Simulation summary

Task: estimate the HSE06 result for a hydrogen interstitial defect in zinc-blende InP in No. 216 (defect charge of -1) (remark: rough, as it relaxed to another structure than r2SCAN's; that move may be an artifact of one k-point).
Answer: H–P distance (5th to 6th nearest P atoms) 3.08 angstrom